DFT results

1. Ni4Ru4WMo (space group Amm2, no. 38): MACE-MPA-0 (machine-learned potential) modulus of rigidity (Hill average) 97.89 GPa, Young's modulus (Voigt–Reuss–Hill average) 260.6 GPa, maximum zone-centre vibrational frequency of the computational cell 221.0 cm⁻¹, E_mix (ref. MoRu2Ni2 and WRu2Ni2, both I4mm) -1.031 meV/atom, ν_H 0.331, v_L (polycrystal) 5.805 km/s
2. SnAu2Sr3 (space group P4/mmm, no. 123): PET-OMat-S (machine-learned potential) modulus of rigidity (Hill average) 14.11 GPa, Young's modulus (Voigt–Reuss–Hill average) 37.22 GPa, C11 46.03 GPa, C12 34.86 GPa, C13 22.60 GPa, C33 55.81 GPa
3. AcCsSSe (space group R3m, no. 160): DFT (PBEsol) modulus of rigidity (Hill average) 15.29 GPa, Young's modulus (Voigt–Reuss–Hill average) 39.61 GPa, C11 60.10 GPa, C12 23.49 GPa, C13 17.21 GPa
4. AlZnAsS (space group R3m, no. 160): PET-OMAD-S+D3(BJ) (machine-learned potential) modulus of rigidity (Hill average) 34.34 GPa, Young's modulus (Voigt–Reuss–Hill average) 89.36 GPa, C11 128.5 GPa, C12 51.52 GPa, C13 43.62 GPa, C33 139.0 GPa
5. Rh3BaGe2 (space group P6/mmm, no. 191): PET-OMAD-S (machine-learned potential) modulus of rigidity (Hill average) 66.04 GPa, Young's modulus (Voigt–Reuss–Hill average) 169.9 GPa, C11 200.1 GPa, C12 63.36 GPa, C13 112.8 GPa, C33 242.9 GPa
6. MnBaAs2O8 (space group C2/m, no. 12): DFT (PBEsol) (remark: not the ground state) modulus of rigidity (Hill average) 41.54 GPa, Young's modulus (Voigt–Reuss–Hill average) 102.3 GPa, largest atomic spin magnetic moment 2.462 Bohr magnetons, ν_H 0.232, v_L (polycrystal) 5.025 km/s, shear sound speed (polycrystalline) 2.970 km/s
7. MoV9 (space group C2/m, no. 12): PET-MAD-S 1.6 (machine-learned potential) modulus of rigidity (Hill average) 34.21 GPa, Young's modulus (Voigt–Reuss–Hill average) 94.74 GPa, ν_H 0.385, v_L (polycrystal) 5.217 km/s, shear sound speed (polycrystalline) 2.257 km/s, θ_D from elastic constants 317.1 K
8. K2NaCuF6 (space group Fm-3m): vdW-DF2 (remark: not the ground state) modulus of rigidity (Hill average) 26.99 GPa, Young's modulus (Voigt–Reuss–Hill average) 68.16 GPa, C11 96.29 GPa, C12 23.70 GPa, C44 22.10 GPa, largest atomic spin magnetic moment 1.062 Bohr magnetons
9. CuScSe2 (space group P3m1, no. 156): DFT (PBEsol) modulus of rigidity (Hill average) 31.44 GPa, Young's modulus (Voigt–Reuss–Hill average) 83.43 GPa, C11 131.5 GPa, C12 58.70 GPa, C13 53.42 GPa, C33 129.2 GPa
10. Ag8Cu (space group R-3): MEAM (force field) modulus of rigidity (Hill average) 34.71 GPa, Young's modulus (Voigt–Reuss–Hill average) 94.65 GPa, C11 174.5 GPa, C12 90.86 GPa, C13 80.25 GPa, C33 188.5 GPa
11. Hf3IrAl3Si2 (space group P-62m): PET-OMat-S (machine-learned potential) modulus of rigidity (Hill average) 66.50 GPa, Young's modulus (Voigt–Reuss–Hill average) 172.8 GPa, C11 207.1 GPa, C12 107.0 GPa, C13 106.6 GPa, C33 236.3 GPa
12. Cd2ZnLi3Rb3S6 (space group F222, no. 22): PET-MAD-S 1.6 (machine-learned potential) modulus of rigidity (Hill average) 15.39 GPa, Young's modulus (Voigt–Reuss–Hill average) 39.01 GPa, maximum zone-centre vibrational frequency of the computational cell 404.5 cm⁻¹, E_mix (ref. RbLiCdS2 and RbLiZnS2, both I-4m2) -2.675 meV/atom, ν_H 0.267, v_L (polycrystal) 3.682 km/s
13. FeCo2Al8 (space group Immm): MACE-MPA-0 (machine-learned potential) (remark: not the ground state) modulus of rigidity (Hill average) 63.72 GPa, Young's modulus (Voigt–Reuss–Hill average) 163.7 GPa, ν_H 0.285, v_L (polycrystal) 6.935 km/s, shear sound speed (polycrystalline) 3.804 km/s, θ_D from elastic constants 532.2 K
14. Zn3Cd2MgO6 (space group P31m, no. 157): SevenNet-0 (machine-learned potential) modulus of rigidity (Hill average) 32.01 GPa, Young's modulus (Voigt–Reuss–Hill average) 87.82 GPa, C11 158.0 GPa, C12 94.62 GPa, C13 87.87 GPa, C33 172.2 GPa
15. chalcopyrite SnCdSb2: DFT (PBEsol) modulus of rigidity (Hill average) 18.23 GPa, Young's modulus (Voigt–Reuss–Hill average) 47.92 GPa, C11 59.11 GPa, C12 35.08 GPa, C13 34.98 GPa, C33 58.80 GPa
16. CuMgP (space group P-62m, no. 189): PET-OMat-S (machine-learned potential) modulus of rigidity (Hill average) 47.99 GPa, Young's modulus (Voigt–Reuss–Hill average) 123.2 GPa, C11 170.5 GPa, C12 58.81 GPa, C13 55.72 GPa, C33 172.2 GPa